Calculated properties

* ZnIn2Te2Se2 [C2]: hybrid DFT (HSE06) mean Te-site bond distance (CN = 3) 2.749 Å
* AgAuTe2 [C2/m]: DFT (r2SCAN) mean Te-site bond distance (CN = 3) 2.706 Å
* PtNiTe₄ [C2/m]: r2SCAN+D3(BJ) mean Te-site bond distance (CN = 3) 2.641 Å
* Nb₃SeTe₈ [C2/m]: r2SCAN+D3(BJ) mean Te-site bond distance (CN = 3) 2.817 Å
* InTe [C2/m]: r2SCAN+D3(BJ) mean Te-site bond distance (CN = 3) 2.855 Å
* FrAu₂CuTe₂ [C2/m]: DFT (r2SCAN) mean Te-site bond distance (CN = 3) 2.593 Å
* SnPtTe₄ [P2/m]: DFT (r2SCAN) mean Te-site bond distance (CN = 3) 2.903 Å